First-principles data

Task: estimate the rVV10 result for a neutral Se-on-S antisite defect (next to 1 Mo and 2 Ta) in TaMoS2Se2 [Pmc2_1] (supercell of 24 atoms).
Answer: electronic DOS in a window of about ±0.4 eV centered on the Fermi energy 0.526 states/eV per atom

Q: What does DFT (r2SCAN) give for a neutral Sn-on-In antisite defect (6-fold site) in ordered Sn0.5Ge0.5In2Se4 [R3m] (supercell of 28 atoms)?
A: The electronic DOS in a window of about ±0.4 eV centered on the Fermi energy is 0.239 states/eV per atom.

Task: estimate the hybrid DFT (HSE06) result for Cu substituting for Ir in Ca3Ir4Si4 [I-42m] (1 in 12).
Answer: electronic DOS in a window of about ±0.4 eV centered on the Fermi energy 0.288 states/eV per atom

Task: estimate the GAM result for a Zr-for-Mo substitution in MoN [P3m1] (sublattice concentration 1/18).
Answer: electronic DOS in a window of about ±0.4 eV centered on the Fermi energy 0.567 states/eV per atom

Task: estimate the HSE12 result for a neutral vanadium-on-Al antisite defect in VMoMnFeAl [R3m] (supercell of 35 atoms).
Answer: electronic DOS in a window of about ±0.4 eV centered on the Fermi energy 0.349 states/eV per atom

Task: estimate the r²SCAN+D3(BJ) result for TaIrSi [Pnma].
Answer: electronic DOS in a window of about ±0.4 eV centered on the Fermi energy 0.261 states/eV per atom

Q: What does DFT (PBEsol) give for P substituting for N (next to 3 Cr and 3 Ti) in CrTi2ZrN4 [R3m] (1 in 16)?
A: The electronic DOS in a window of about ±0.4 eV centered on the Fermi energy is 0.458 states/eV per atom, the spin polarization near EF is 3.22 %, the cell spin magnetic moment is 3.137 μ_B and the highest spin magnetic moment among all atomic sites is 2.106 μ_B.

Q: What does rev-vdW-DF2 give for ζ-Ti4N3 (remark: doubtful: the average over energy may be far from the value at the Fermi level itself, and can even change the other way)?
A: The electronic DOS in a window of about ±0.4 eV centered on the Fermi energy is 0.489 states/eV per atom.

Q: What does vdW-DF-cx give for rutile VO2 [P4_2/mnm]?
A: The electronic DOS in a window of about ±0.4 eV centered on the Fermi energy is 0.546 states/eV per atom, the spin polarization near EF is 77.88 % and the highest spin magnetic moment among all atomic sites is 0.994 μ_B.

Q: What does hybrid DFT (HSE06) give for a neutral Mo-on-Ti antisite defect in Ti2MoCu [Fm-3m] (supercell of 32 atoms)?
A: The electronic DOS in a window of about ±0.4 eV centered on the Fermi energy is 0.652 states/eV per atom.

Task: estimate the DFT (r2SCAN) result for a neutral Mg vacancy (site 1 of 5) in CaMg14Zr [P4/mmm] (32-atom cell).
Answer: electronic DOS in a window of about ±0.4 eV centered on the Fermi energy 0.555 states/eV per atom

Task: estimate the DFT (PBEsol) result for Ni2TlSe2 [I4/mmm].
Answer: electronic DOS in a window of about ±0.4 eV centered on the Fermi energy 0.953 states/eV per atom

Q: What does hybrid DFT (HSE06) give for a neutral vacancy on the Pt sublattice in ZrPtSe2Te2 [P-3m1] (supercell of 24 atoms)?
A: The electronic DOS in a window of about ±0.4 eV centered on the Fermi energy is 0.234 states/eV per atom.

Task: estimate the r²SCAN+D3(BJ) result for a neutral vacancy on the Sr sublattice (site 1 of 4) in Sr6IrRh [Amm2] (supercell of 24 atoms).
Answer: electronic DOS in a window of about ±0.4 eV centered on the Fermi energy 0.586 states/eV per atom

Q: What does DFT (r2SCAN) give for a W-for-Zr substitution (next to 4 Co and 3 Ni) in Zr4CoNi3 [Pmm2] (sublattice concentration 1/16)?
A: The electronic DOS in a window of about ±0.4 eV centered on the Fermi energy is 0.671 states/eV per atom.

Task: estimate the hybrid DFT (HSE06) result for a neutral Fe-on-Rh antisite defect in Fe4Rh4Ni5 [P-1] (supercell of 26 atoms).
Answer: electronic DOS in a window of about ±0.4 eV centered on the Fermi energy 0.312 states/eV per atom, spin polarization near EF -33.80 %, cell spin magnetic moment 43.93 μ_B and highest spin magnetic moment among all atomic sites 3.538 μ_B